Relaxed structures from a DFT study of Gd on Al's site in Al2SbAs (P-4m2)

They can include metastable forms and reference structures, such as a clean host or a free molecule. Learned potentials proposed many of the starting structures, and made any amorphous part.

A periodic cell (Al23As12GdSb12), relaxed in r2SCAN+rVV10:
48
Lattice="-4.1789 -8.3578 -5.9181 4.1789 -8.3578 5.9181 -8.3578 4.1789 5.9181" pbc="T T T"
Gd -4.173 -6.237 -4.051
As -6.634 -6.28 -2.817
Al -2.132 -12.517 -1.658
Al -6.348 -8.387 -1.572
Al -6.367 -4.165 -1.58
Al -1.998 -8.369 -1.535
Al -2.012 -4.15 -1.534
Sb -4.183 -8.336 -0.057
Sb -4.193 -4.191 -0.065
Sb -8.402 -4.148 0.054
Al -4.198 -10.44 1.535
Al -0.021 -10.515 1.591
Al -8.336 -6.262 1.606
Al -4.166 -6.258 1.554
Al 0.004 -6.262 1.59
Al -8.205 -2.062 1.617
Al -4.123 -2.105 1.555
Al 0.047 -2.006 1.592
As -6.261 -10.454 2.924
As -2.127 -10.467 2.924
As 2.053 -10.49 2.944
As -6.231 -6.26 2.934
As -2.091 -6.268 2.93
As -2.058 -2.079 2.931
As 2.072 -6.28 2.959
As -10.425 -6.223 2.958
As -6.148 -2.095 2.972
As -10.088 -2.079 3.15
Al -6.247 -12.547 4.273
Al -6.232 -8.356 4.263
Al -2.108 -8.368 4.271
Al 2.039 -8.388 4.266
Al -6.252 -4.189 4.316
Al -2.092 -4.174 4.282
Al -6.257 0 4.323
Sb -8.364 -8.308 5.769
Sb -4.17 -8.365 5.902
Sb -0.028 -8.378 5.882
Sb -4.165 -4.182 5.909
Sb -0.017 -4.189 5.89
Sb -8.297 -4.213 5.983
Sb -8.305 0.045 5.984
Sb -4.206 -0.022 5.979
Al -4.239 -6.274 7.491
Al -0.154 -6.288 7.466
Al -4.204 -2.118 7.532
As -2.179 -6.287 8.86
Sb -4.195 -4.193 11.709

A periodic cell (Al23As12GdSb12, charge +2), relaxed in r2SCAN+rVV10:
48
Lattice="-4.1789 -8.3578 -5.9181 4.1789 -8.3578 5.9181 -8.3578 4.1789 5.9181" pbc="T T T"
As -6.472 -6.342 -2.91
Al -2.208 -12.47 -1.695
Al -2.116 -8.461 -1.669
Al -6.272 -8.445 -1.629
Al -6.346 -4.268 -1.558
Al -2 -4.25 -1.548
Sb -4.162 -8.406 -0.061
Sb -4.162 -4.205 -0.085
Sb 0.024 -16.587 0.046
Sb -8.398 -4.182 0.015
Al -8.322 -6.299 1.527
Al -4.093 -6.296 1.47
Al -4.126 -2.132 1.542
Al -0.023 -2.078 1.515
Al -4.222 -10.453 1.567
Al -8.23 -2.126 1.605
Gd 0.037 -14.039 1.682
Al 0.031 -6.321 1.716
Al -0.003 -10.384 2.004
As -10.471 -6.277 2.806
As -6.167 -6.254 2.803
As -2.062 -2.157 2.91
As -6.167 -2.11 2.936
As -2.196 -10.486 3.042
As -6.295 -10.431 2.966
As -2.089 -6.351 2.953
As 2.171 -10.454 3.084
As -10.196 -2.164 3.053
Al -6.16 -8.279 4.204
Al -6.123 -4.223 4.21
Al -6.295 -12.522 4.325
Al -2.06 -4.223 4.286
Al -6.215 -0.029 4.291
Al -2.136 -8.386 4.382
Al 2.107 -8.335 4.421
Sb -8.36 -7.506 5.569
Sb -8.291 -4.493 5.755
Sb -0.029 -8.37 5.931
Sb -4.14 -4.199 5.91
Sb -0.006 -4.214 5.935
Sb -8.277 -0.117 5.923
Sb -4.152 -0.042 5.899
Sb -4.227 -8.374 5.971
Al -4.195 -6.261 7.512
Al -0.129 -6.297 7.534
Al -4.17 -2.101 7.489
As -2.168 -6.267 8.916
As -6.216 -2.12 8.913

A periodic cell (Al23As12GdSb12, charge -2), relaxed in r2SCAN+rVV10 with forces of up to 0.18 eV/Å left:
48
Lattice="-4.1789 -8.3578 -5.9181 4.1789 -8.3578 5.9181 -8.3578 4.1789 5.9181" pbc="T T T"
Gd -4.219 -6.268 -3.718
As -6.791 -6.279 -2.745
Al -2.061 -12.536 -1.656
Al -6.328 -8.413 -1.626
Al -1.981 -8.376 -1.57
Al -6.336 -4.132 -1.64
Al -1.997 -4.135 -1.542
Sb -4.174 -8.323 -0.081
Sb -4.188 -4.202 -0.069
Sb -8.387 -4.138 0.009
Al -4.198 -10.43 1.516
Al -4.119 -2.111 1.549
Al -0.005 -10.576 1.574
Al -8.339 -6.258 1.566
Al -4.177 -6.267 1.564
Al 0.014 -6.267 1.568
Al -8.213 -2.061 1.581
Al 0.068 -1.963 1.584
As -6.27 -10.447 2.9
As -2.12 -10.433 2.902
As -6.258 -6.262 2.935
As -2.082 -6.267 2.921
As -2.046 -2.106 2.915
As 2.053 -10.479 2.961
As 2.068 -6.289 2.956
As -10.399 -6.239 2.962
As -6.158 -2.091 2.951
As -9.993 -2.067 3.199
Al -2.1 -8.357 4.249
Al -6.294 -12.528 4.28
Al -6.285 -8.364 4.273
Al 2.093 -8.381 4.284
Al -6.266 -4.179 4.306
Al -2.081 -4.182 4.259
Al -6.264 0.002 4.309
Sb -8.368 -12.449 5.872
Sb -8.357 -8.448 5.866
Sb -4.177 -8.354 5.874
Sb -0.02 -8.381 5.872
Sb -4.163 -4.181 5.887
Sb 0.005 -4.178 5.862
Sb -4.191 -0.032 5.946
Sb -8.3 -4.238 5.989
Sb -8.295 0.061 5.994
Al -0.195 -6.276 7.439
Al -4.264 -6.27 7.483
Al -4.221 -2.115 7.515
As -2.214 -6.272 8.856

A periodic cell (Al23As12GdSb12, charge -2, atomic moments summing to 0.6 μB), relaxed in r2SCAN+rVV10 with forces of up to 0.14 eV/Å left:
48
Lattice="-4.1789 -8.3578 -5.9181 4.1789 -8.3578 5.9181 -8.3578 4.1789 5.9181" pbc="T T T"
Gd -4.251 -6.262 -3.757
As -6.783 -6.282 -2.75
Al -6.341 -4.13 -1.66
Al -2.062 -12.529 -1.637
Al -6.338 -8.415 -1.634
Al -1.945 -8.368 -1.551
Al -1.967 -4.149 -1.527
Sb -4.165 -8.316 -0.1
Sb -4.18 -4.202 -0.085
Sb -8.382 -4.137 0.001
Al -4.197 -10.427 1.506
Al -4.125 -2.111 1.538
Al -0.005 -10.556 1.601
Al -8.336 -6.253 1.563
Al -4.182 -6.264 1.553
Al 0.01 -6.267 1.609
Al -8.211 -2.064 1.574
Al 0.066 -1.987 1.595
As -6.267 -10.447 2.901
As -2.131 -10.416 2.899
As -6.259 -6.264 2.933
As -2.107 -6.263 2.921
As -6.159 -2.097 2.949
As -2.061 -2.115 2.909
As 2.067 -10.484 2.976
As 2.084 -6.289 2.976
As -10.392 -6.234 2.968
As -10.007 -2.069 3.18
Al -2.116 -8.351 4.247
Al -6.285 -12.527 4.266
Al -6.301 -8.367 4.262
Al 2.097 -8.385 4.303
Al -6.271 -4.183 4.297
Al -2.095 -4.182 4.259
Al -6.253 -0.001 4.299
Sb -8.35 -12.472 5.876
Sb -8.352 -8.416 5.876
Sb -4.195 -8.356 5.866
Sb -0.029 -8.379 5.866
Sb -4.174 -4.178 5.89
Sb -0.006 -4.182 5.862
Sb -4.189 -0.034 5.947
Sb -8.278 -4.226 6.013
Sb -8.272 0.043 6.005
Al -0.198 -6.278 7.447
Al -4.266 -6.276 7.477
Al -4.214 -2.112 7.52
As -2.218 -6.276 8.855

A periodic cell (Al23As12GdSb12, charge -1, atomic moments summing to 0.3 μB), relaxed in r2SCAN+rVV10 with forces of up to 0.10 eV/Å left:
48
Lattice="-4.1789 -8.3578 -5.9181 4.1789 -8.3578 5.9181 -8.3578 4.1789 5.9181" pbc="T T T"
Gd -4.185 -6.24 -3.879
As -6.715 -6.281 -2.778
Al -2.094 -12.527 -1.665
Al -6.345 -8.397 -1.587
Al -1.987 -8.378 -1.55
Al -6.358 -4.15 -1.6
Al -2 -4.139 -1.539
Sb -4.177 -8.334 -0.067
Sb -4.188 -4.191 -0.067
Sb -8.402 -4.142 0.033
Al -4.197 -10.442 1.527
Al -0.009 -10.553 1.572
Al -8.342 -6.257 1.589
Al -4.172 -6.26 1.554
Al 0.005 -6.265 1.576
Al -8.211 -2.06 1.599
Al -4.123 -2.101 1.553
Al 0.052 -1.979 1.579
As -6.264 -10.452 2.913
As -2.12 -10.458 2.912
As 2.055 -10.488 2.948
As -6.243 -6.256 2.933
As -2.09 -6.268 2.926
As -2.053 -2.086 2.926
As 2.065 -6.287 2.954
As -10.421 -6.229 2.958
As -6.154 -2.093 2.962
As -10.024 -2.075 3.192
Al -6.279 -12.538 4.28
Al -6.261 -8.357 4.266
Al -2.101 -8.367 4.261
Al 2.072 -8.387 4.269
Al -6.258 -4.182 4.315
Al -2.084 -4.176 4.271
Al -6.26 0 4.319
Sb -8.362 -8.385 5.807
Sb -4.177 -8.36 5.884
Sb -0.018 -8.378 5.87
Sb -4.163 -4.183 5.898
Sb 0 -4.185 5.871
Sb -8.3 -4.227 5.987
Sb -4.203 -0.028 5.971
Sb -8.301 0.055 5.989
Al -0.173 -6.283 7.45
Al -4.247 -6.275 7.486
Al -4.213 -2.12 7.526
As -2.191 -6.281 8.859
Sb -4.196 -4.132 11.75

A periodic cell (Al23As12GdSb12, charge +1, atomic moments summing to 0.5 μB), relaxed in r2SCAN+rVV10 with forces of up to 0.24 eV/Å left:
48
Lattice="-4.1789 -8.3578 -5.9181 4.1789 -8.3578 5.9181 -8.3578 4.1789 5.9181" pbc="T T T"
As -6.649 -6.372 -2.872
Al -2.188 -12.54 -1.689
Al -6.356 -8.453 -1.592
Al -6.459 -4.255 -1.561
Al -2.024 -8.409 -1.545
Al -1.928 -4.199 -1.504
Sb -4.196 -8.382 -0.073
Sb -4.197 -4.23 -0.132
Sb -0.014 -16.353 0.149
Sb -8.445 -4.171 0.076
Al -4.208 -10.479 1.516
Al -4.156 -6.286 1.5
Al -4.132 -2.123 1.511
Al -8.336 -6.287 1.604
Al 0.018 -6.263 1.622
Al -8.188 -2.081 1.608
Al 0.027 -1.9 1.599
Al 0.015 -10.415 1.672
Gd -0.009 -13.881 2.228
As -6.262 -10.456 2.922
As -2.136 -10.547 2.923
As -2.1 -6.32 2.906
As -10.432 -6.241 2.943
As -6.208 -6.234 2.892
As -2.078 -2.134 2.905
As 2.096 -10.474 3.029
As -6.139 -2.089 2.955
As -10.077 -2.14 3.121
Al -6.144 -8.336 4.194
Al -2.103 -8.412 4.269
Al -6.204 -4.18 4.291
Al -2.098 -4.225 4.263
Al -6.242 0.007 4.319
Al -6.353 -12.473 4.381
Al 2.111 -8.326 4.421
Sb -8.332 -8.129 5.61
Sb -4.163 -8.373 5.912
Sb -0.054 -8.367 5.9
Sb -8.284 -4.207 5.924
Sb -4.154 -4.195 5.911
Sb -0.035 -4.228 5.884
Sb -4.198 -0.03 5.967
Sb -8.259 0.084 6.014
Al -4.238 -6.274 7.502
Al -0.239 -6.285 7.508
Al -4.191 -2.118 7.516
As -2.238 -6.233 8.944
As -6.262 -2.132 8.884

A periodic cell (Al23As12GdSb12, charge +1, atomic moments summing to 0.5 μB), relaxed in r2SCAN+rVV10 with forces of up to 0.18 eV/Å left:
48
Lattice="-4.1789 -8.3578 -5.9181 4.1789 -8.3578 5.9181 -8.3578 4.1789 5.9181" pbc="T T T"
As -6.641 -6.395 -2.871
Al -2.209 -12.565 -1.705
Al -6.358 -8.476 -1.591
Al -6.431 -4.278 -1.576
Al -2.041 -8.45 -1.549
Al -1.958 -4.233 -1.52
Sb -4.204 -8.403 -0.067
Sb -4.199 -4.252 -0.123
Sb -0.023 -16.452 0.093
Sb -8.432 -4.205 0.056
Al -4.218 -10.5 1.521
Al -4.164 -6.306 1.505
Al -4.139 -2.151 1.517
Al -8.348 -6.316 1.593
Al -0.004 -6.298 1.615
Al -8.201 -2.122 1.608
Al 0.009 -1.958 1.582
Al -0.002 -10.45 1.69
Gd -0.001 -14.023 2.088
As -2.151 -10.559 2.931
As -6.275 -10.488 2.922
As -10.451 -6.27 2.923
As -6.221 -6.268 2.887
As -2.113 -6.343 2.914
As -2.085 -2.157 2.907
As 2.091 -10.511 3.017
As 2.08 -6.34 2.955
As -6.15 -2.124 2.953
As -10.088 -2.177 3.125
Al -6.159 -8.369 4.197
Al -2.115 -8.434 4.276
Al -6.215 -4.216 4.288
Al -2.108 -4.246 4.265
Al -6.252 -0.028 4.312
Al -6.336 -12.522 4.358
Al 2.087 -8.369 4.388
Sb -8.356 -8.091 5.591
Sb -4.177 -8.407 5.916
Sb -0.056 -8.399 5.894
Sb -8.297 -4.249 5.92
Sb -4.166 -4.227 5.909
Sb -0.043 -4.247 5.885
Sb -4.209 -0.063 5.959
Sb -8.278 0.035 5.992
Al -4.24 -6.306 7.499
Al -0.224 -6.316 7.496
Al -4.202 -2.15 7.512
As -2.228 -6.274 8.925

A periodic cell (Al23As12GdSb12, charge +1, atomic moments summing to 0.5 μB), relaxed in r2SCAN+rVV10 with forces of up to 0.34 eV/Å left:
48
Lattice="-4.1789 -8.3578 -5.9181 4.1789 -8.3578 5.9181 -8.3578 4.1789 5.9181" pbc="T T T"
As -6.626 -6.37 -2.864
Al -2.22 -12.544 -1.708
Al -6.36 -8.459 -1.589
Al -6.422 -4.261 -1.576
Al -2.047 -8.429 -1.549
Al -1.981 -4.206 -1.511
Sb -4.207 -8.392 -0.065
Sb -4.209 -4.234 -0.104
Sb -0.031 -16.514 0.033
Sb -8.434 -4.187 0.051
Al -4.224 -10.487 1.525
Al -4.17 -6.297 1.513
Al -4.145 -2.138 1.53
Al -8.356 -6.296 1.594
Al -0.018 -6.284 1.611
Al -8.215 -2.11 1.614
Al 0.001 -1.965 1.581
Al -0.02 -10.445 1.693
Gd 0.006 -14.134 2.022
As -6.284 -10.478 2.921
As -2.164 -10.539 2.939
As -10.462 -6.25 2.919
As -6.232 -6.26 2.892
As -2.121 -6.33 2.923
As 2.066 -6.317 2.949
As -2.087 -2.142 2.916
As 2.078 -10.502 3.006
As -6.162 -2.115 2.957
As -10.092 -2.149 3.147
Al -6.175 -8.363 4.203
Al -6.322 -12.527 4.334
Al -2.126 -8.422 4.282
Al -6.23 -4.208 4.295
Al -2.114 -4.233 4.27
Al -6.258 -0.017 4.309
Al 2.06 -8.365 4.355
Sb -8.373 -8.07 5.597
Sb -4.192 -8.397 5.918
Sb -0.06 -8.391 5.893
Sb -8.31 -4.241 5.925
Sb -4.175 -4.215 5.909
Sb -0.049 -4.238 5.889
Sb -8.284 0.041 5.984
Sb -4.218 -0.045 5.961
Al -4.247 -6.294 7.5
Al -0.203 -6.311 7.496
Al -4.212 -2.136 7.513
As -2.222 -6.274 8.907

A periodic cell (Al23As12GdSb12), relaxed in r2SCAN+rVV10 with forces of up to 0.13 eV/Å left:
48
Lattice="-4.1789 -8.3578 -5.9181 4.1789 -8.3578 5.9181 -8.3578 4.1789 5.9181" pbc="T T T"
Gd -4.183 -6.091 -3.983
As -2.091 -10.42 -2.96
As -6.703 -6.31 -2.847
Al -2.152 -12.525 -1.649
Al -6.391 -8.408 -1.595
Al -6.426 -4.187 -1.606
Al -2.013 -8.393 -1.532
Al -2.005 -4.168 -1.528
Sb -4.22 -8.352 -0.083
Sb -4.226 -4.204 -0.11
Sb -8.435 -4.156 0.043
Sb 0.043 -8.378 0.063
Sb 0.045 -4.133 0.071
Al -4.243 -10.454 1.516
Al -4.203 -6.265 1.518
Al -4.158 -2.109 1.518
Al -0.031 -10.485 1.599
Al -8.367 -6.269 1.594
Al -0.017 -6.26 1.599
Al -8.224 -2.073 1.599
Al 0.019 -2.01 1.596
As -6.298 -10.452 2.922
As -2.165 -10.479 2.903
As -6.255 -6.251 2.914
As -2.134 -6.28 2.908
As -2.101 -2.101 2.909
As 2.041 -10.485 2.976
As 2.052 -6.286 2.971
As -6.169 -2.099 2.952
As -10.064 -2.106 3.168
Al -6.249 -8.344 4.246
Al -6.313 -12.526 4.306
Al -2.148 -8.378 4.255
Al 2.042 -8.373 4.315
Al -6.273 -4.186 4.307
Al -2.136 -4.189 4.263
Al -6.282 -0.005 4.312
Sb -8.372 -8.259 5.744
Sb -4.203 -8.367 5.897
Sb -0.073 -8.369 5.866
Sb 4.135 -8.315 5.885
Sb -4.194 -4.188 5.903
Sb -0.061 -4.196 5.866
Sb -4.235 -0.031 5.968
Al -4.275 -6.277 7.49
Al -0.234 -6.282 7.457
Al -4.236 -2.122 7.523
As -2.235 -6.27 8.882

A periodic cell (Al23As12GdSb12), relaxed in r2SCAN+rVV10 with forces of up to 0.18 eV/Å left:
48
Lattice="-4.1789 -8.3578 -5.9181 4.1789 -8.3578 5.9181 -8.3578 4.1789 5.9181" pbc="T T T"
As -6.662 -6.297 -2.8
Al -2.122 -12.499 -1.639
Al -6.347 -8.397 -1.568
Al -6.374 -4.169 -1.58
Al -1.997 -8.366 -1.529
Al -2.002 -4.146 -1.526
Sb -4.184 -8.345 -0.054
Sb -4.193 -4.189 -0.076
Sb -8.402 -4.141 0.058
Al -4.205 -10.446 1.545
Al -4.162 -6.255 1.54
Al -0.003 -10.451 1.613
Al -8.34 -6.258 1.603
Al 0.011 -6.233 1.611
Al -8.221 -2.057 1.622
Al -4.131 -2.105 1.553
Al 0.036 -1.994 1.612
Gd -0.007 -14.459 1.886
As -2.128 -10.463 2.928
As -6.268 -10.442 2.938
As -2.095 -6.267 2.934
As -6.221 -6.239 2.919
As -2.072 -2.089 2.939
As 2.067 -10.462 2.981
As 2.078 -6.265 2.986
As -10.427 -6.214 2.963
As -6.153 -2.082 2.965
As -10.08 -2.078 3.163
Al -6.271 -12.521 4.31
Al -2.109 -8.366 4.281
Al 2.062 -8.356 4.321
Al -6.22 -8.329 4.254
Al -6.24 -4.173 4.314
Al -2.093 -4.18 4.292
Al -6.252 0.01 4.33
Sb -8.343 -8.199 5.747
Sb -8.369 -12.483 5.881
Sb -4.173 -8.355 5.908
Sb -0.035 -8.366 5.898
Sb -4.164 -4.177 5.919
Sb -0.016 -4.195 5.899
Sb -8.288 -4.169 5.987
Sb -4.202 -0.025 5.984
Sb -8.299 0.07 5.994
Al -4.245 -6.267 7.506
Al -0.175 -6.281 7.491
Al -4.208 -2.113 7.542
As -2.197 -6.265 8.886

A periodic cell (Al23As12GdSb12, charge -1, atomic moments summing to 0.3 μB), relaxed in r2SCAN+rVV10 with forces of up to 0.14 eV/Å left:
48
Lattice="-4.1789 -8.3578 -5.9181 4.1789 -8.3578 5.9181 -8.3578 4.1789 5.9181" pbc="T T T"
Gd -4.189 -6.034 -3.839
As -6.728 -6.342 -2.82
Al -2.119 -12.538 -1.678
Al -6.36 -8.432 -1.606
Al -6.371 -4.19 -1.647
Al -1.988 -4.185 -1.563
Al -1.983 -8.417 -1.541
Sb -4.191 -8.357 -0.089
Sb -4.195 -4.221 -0.111
Sb -0.03 -16.587 0.005
Sb -8.398 -4.179 0.004
Al -4.222 -10.459 1.511
Al -4.178 -6.274 1.523
Al -4.13 -2.128 1.518
Al -0.013 -10.576 1.593
Al -8.35 -6.284 1.574
Al 0.002 -6.271 1.574
Al -8.207 -2.1 1.574
Al 0.045 -1.981 1.563
As -6.281 -10.473 2.909
As -2.147 -10.472 2.895
As -6.242 -6.263 2.906
As -2.103 -6.282 2.906
As -10.429 -6.25 2.941
As -6.154 -2.117 2.941
As -2.065 -2.116 2.9
As 2.057 -10.495 2.97
As 2.06 -6.302 2.956
As -10.018 -2.14 3.167
Al -6.247 -8.361 4.232
Al -2.123 -8.381 4.245
Al -6.325 -12.54 4.31
Al 2.094 -8.384 4.306
Al -6.267 -4.2 4.306
Al -2.099 -4.195 4.256
Al -6.267 -0.022 4.301
Sb -8.36 -8.333 5.736
Sb -4.186 -8.379 5.883
Sb -0.039 -8.389 5.856
Sb -4.172 -4.203 5.89
Sb -0.021 -4.209 5.863
Sb -8.298 -4.246 6
Sb -4.214 -0.054 5.955
Sb -8.302 0.046 5.976
Al -0.217 -6.302 7.447
Al -4.266 -6.291 7.485
Al -4.226 -2.141 7.519
As -2.223 -6.283 8.873

A periodic cell (Al23As12GdSb12), relaxed in r2SCAN+rVV10 with forces of up to 0.12 eV/Å left:
48
Lattice="-4.1789 -8.3578 -5.9181 4.1789 -8.3578 5.9181 -8.3578 4.1789 5.9181" pbc="T T T"
As -6.661 -6.304 -2.814
Al -2.129 -12.508 -1.651
Al -6.353 -8.4 -1.564
Al -6.386 -4.179 -1.575
Al -1.998 -8.379 -1.529
Al -1.982 -4.155 -1.525
Sb -4.183 -8.342 -0.054
Sb -4.187 -4.186 -0.084
Sb -0.02 -16.644 -0.015
Sb -8.407 -4.145 0.059
Al -4.203 -10.444 1.541
Al -4.162 -6.249 1.538
Al -0.003 -10.462 1.602
Al -8.34 -6.257 1.611
Al 0.007 -6.243 1.605
Al -8.205 -2.059 1.616
Al -4.13 -2.097 1.551
Al 0.034 -1.988 1.601
Gd 0.002 -14.392 1.921
As -2.125 -10.476 2.926
As -6.263 -10.44 2.938
As -2.097 -6.27 2.933
As -6.22 -6.23 2.922
As -2.069 -2.09 2.938
As 2.066 -10.469 2.982
As 2.074 -6.275 2.978
As -10.434 -6.224 2.959
As -6.151 -2.081 2.973
As -10.07 -2.093 3.16
Al -6.213 -8.325 4.248
Al -6.287 -12.512 4.325
Al -2.104 -8.372 4.279
Al 2.07 -8.36 4.327
Al -6.242 -4.171 4.324
Al -2.097 -4.18 4.292
Al -6.255 0.013 4.332
Sb -8.343 -8.217 5.726
Sb -4.171 -8.356 5.907
Sb -0.033 -8.361 5.894
Sb -4.164 -4.177 5.923
Sb -0.016 -4.188 5.892
Sb -8.295 -4.178 5.983
Sb -4.207 -0.019 5.987
Sb -8.293 0.063 5.996
Al -4.243 -6.267 7.505
Al -0.189 -6.273 7.486
Al -4.206 -2.109 7.543
As -2.201 -6.254 8.898

A periodic cell (Al23As12GdSb12, charge +2), relaxed in r2SCAN+rVV10:
48
Lattice="-4.1789 -8.3578 -5.9181 4.1789 -8.3578 5.9181 -8.3578 4.1789 5.9181" pbc="T T T"
As -6.654 -6.396 -2.898
Al -2.194 -12.534 -1.691
Al -6.344 -8.478 -1.617
Al -6.479 -4.278 -1.553
Al -2.036 -8.399 -1.55
Al -1.916 -4.184 -1.482
Sb -4.203 -8.391 -0.082
Sb -4.204 -4.242 -0.137
Sb -0.014 -16.305 0.142
Sb -8.462 -4.167 0.085
Al -4.201 -10.487 1.512
Al -4.155 -6.297 1.498
Al -4.132 -2.124 1.501
Al -8.33 -6.294 1.611
Al 0.018 -6.282 1.636
Al -8.176 -2.075 1.618
Al 0.026 -1.893 1.622
Al 0.012 -10.416 1.695
Gd -0.004 -13.811 2.358
As -2.138 -10.574 2.925
As -6.253 -10.441 2.913
As -2.104 -6.344 2.9
As -10.424 -6.226 2.94
As -6.207 -6.238 2.89
As -2.081 -2.158 2.891
As 2.095 -10.462 3.035
As -6.131 -2.085 2.95
As -10.063 -2.123 3.129
Al -6.15 -8.332 4.202
Al -2.102 -8.432 4.265
Al -6.197 -4.177 4.276
Al -2.096 -4.249 4.254
Al -6.243 0.017 4.301
Al -6.352 -12.448 4.372
Al 2.105 -8.306 4.422
Sb -8.344 -8.191 5.632
Sb -4.165 -8.368 5.911
Sb -0.058 -8.364 5.891
Sb -8.286 -4.23 5.893
Sb -4.155 -4.193 5.898
Sb -0.037 -4.231 5.873
Sb -4.191 -0.02 5.933
Sb -8.242 0.081 6.019
Al -4.243 -6.265 7.51
Al -0.259 -6.286 7.505
Al -4.175 -2.112 7.512
As -2.249 -6.216 8.948
As -6.251 -2.117 8.869

A periodic cell (Al23As12GdSb12, charge +2), relaxed in r2SCAN+rVV10 with forces of up to 0.13 eV/Å left:
48
Lattice="-4.1789 -8.3578 -5.9181 4.1789 -8.3578 5.9181 -8.3578 4.1789 5.9181" pbc="T T T"
Gd -4.148 -6.382 -3.608
As -6.795 -6.212 -2.813
Al -6.426 -8.359 -1.624
Al -2.02 -4.054 -1.576
Al -2.047 -12.54 -1.547
Al -1.969 -8.375 -1.527
Sb -4.225 -8.315 -0.124
Sb -4.218 -4.2 -0.117
Sb -8.403 -4.196 0.01
Sb 0.027 -12.682 0.082
Al -4.24 -10.438 1.5
Al -4.212 -6.27 1.532
Al -8.131 -2.066 1.54
Al -4.113 -2.084 1.48
Al -0.007 -10.517 1.605
Al -8.335 -6.277 1.62
Al 0.025 -6.264 1.615
Al 0.069 -2.045 1.635
As -6.281 -10.471 2.923
As -2.15 -10.385 2.865
As -2.115 -6.222 2.87
As -6.103 -2.158 2.929
As -2.084 -2.051 2.89
As 2.084 -10.399 2.959
As -10.385 -6.257 3.008
As -6.256 -6.334 2.956
As 2.098 -6.243 2.974
As -9.877 -2.038 3.24
Al -2.112 -8.303 4.224
Al -2.115 -4.143 4.23
Al -6.252 -0.053 4.226
Al -6.282 -12.569 4.268
Al -2.199 -12.415 4.259
Al -6.287 -8.425 4.331
Al 2.099 -8.311 4.323
Al -6.235 -4.242 4.279
Sb -0.037 -8.348 5.833
Sb -0.046 -4.159 5.835
Sb -8.332 -12.497 5.917
Sb -4.16 -8.363 5.866
Sb -4.159 -4.193 5.887
Sb -8.272 0.013 5.921
Sb -8.244 -4.224 5.989
Sb -4.27 -0.026 5.973
Al -0.247 -6.252 7.386
Al -4.252 -6.287 7.466
Al -4.202 -2.136 7.519
As -2.213 -6.303 8.853

A periodic cell (Al23As12GdSb12, charge -1, atomic moments summing to 0.3 μB), relaxed in r2SCAN+rVV10 with forces of up to 0.27 eV/Å left:
48
Lattice="-4.1789 -8.3578 -5.9181 4.1789 -8.3578 5.9181 -8.3578 4.1789 5.9181" pbc="T T T"
Gd -4.177 -5.913 -3.831
As -6.695 -6.322 -2.804
Al -2.127 -12.506 -1.677
Al -6.351 -8.408 -1.573
Al -6.367 -4.173 -1.611
Al -1.984 -4.163 -1.551
Al -1.983 -8.397 -1.517
Sb -4.184 -8.34 -0.058
Sb -4.184 -4.191 -0.087
Sb -0.019 -16.538 0.042
Sb -8.397 -4.157 0.03
Sb 0.06 -8.399 0.105
Al -4.209 -10.441 1.539
Al -4.162 -6.247 1.54
Al -4.126 -2.1 1.545
Al 0.004 -10.555 1.621
Al -8.343 -6.258 1.6
Al 0.007 -6.242 1.592
Al -8.203 -2.077 1.599
Al 0.038 -1.947 1.582
As -2.137 -10.461 2.92
As -6.271 -10.446 2.929
As -2.094 -6.26 2.931
As -6.226 -6.227 2.919
As -2.064 -2.092 2.93
As 2.077 -10.466 2.992
As 2.064 -6.277 2.972
As -10.433 -6.218 2.953
As -6.153 -2.09 2.967
As -10.028 -2.125 3.178
Al -6.219 -8.327 4.236
Al -6.321 -12.508 4.335
Al -2.11 -8.363 4.267
Al 2.111 -8.351 4.331
Al -6.263 -4.173 4.332
Al -2.086 -4.175 4.284
Al -6.256 0.006 4.326
Sb -8.35 -8.26 5.701
Sb -4.171 -8.355 5.905
Sb -0.029 -8.366 5.879
Sb -4.163 -4.179 5.909
Sb -0.006 -4.189 5.889
Sb -4.206 -0.03 5.984
Sb -8.299 0.077 5.991
Al -4.247 -6.263 7.506
Al -0.198 -6.28 7.478
Al -4.218 -2.118 7.542
As -2.209 -6.256 8.9

A periodic cell (Al23As12GdSb12, charge +1, atomic moments summing to 0.5 μB), relaxed in r2SCAN+rVV10 with forces of up to 0.16 eV/Å left:
48
Lattice="-4.1789 -8.3578 -5.9181 4.1789 -8.3578 5.9181 -8.3578 4.1789 5.9181" pbc="T T T"
As -6.606 -6.362 -2.858
Al -2.189 -12.54 -1.722
Al -6.329 -8.448 -1.585
Al -2.031 -8.421 -1.563
Al -6.386 -4.245 -1.574
Al -1.958 -4.206 -1.538
Sb -4.179 -8.378 -0.062
Sb -4.171 -4.22 -0.108
Sb -0.002 -16.477 0.043
Sb -8.404 -4.182 0.045
Al -4.185 -10.477 1.52
Al -4.136 -6.28 1.509
Al -4.117 -2.125 1.528
Al -8.328 -6.29 1.587
Al 0.013 -6.274 1.6
Al -8.188 -2.105 1.606
Al 0.02 -1.947 1.57
Al 0.016 -10.433 1.679
Gd 0.011 -14.065 1.995
As -6.249 -10.473 2.911
As -2.123 -10.529 2.933
As -2.084 -6.315 2.918
As -10.439 -6.243 2.907
As -6.2 -6.249 2.882
As -2.062 -2.129 2.915
As 2.113 -10.491 2.992
As -6.137 -2.102 2.953
As -10.089 -2.147 3.112
Al -6.131 -8.356 4.187
Al -6.297 -12.514 4.336
Al -2.086 -8.407 4.277
Al -6.197 -4.198 4.285
Al -2.079 -4.219 4.27
Al -6.229 -0.008 4.311
Al 2.096 -8.358 4.357
Sb -8.334 -8.036 5.563
Sb -4.154 -8.393 5.91
Sb -0.025 -8.38 5.894
Sb -8.287 -4.228 5.905
Sb -4.145 -4.207 5.903
Sb -0.009 -4.226 5.885
Sb -4.184 -0.041 5.959
Sb -8.271 0.054 5.972
Al -4.209 -6.289 7.488
Al -0.178 -6.297 7.494
Al -4.181 -2.131 7.507
As -2.193 -6.263 8.909
As -6.262 -2.138 8.859
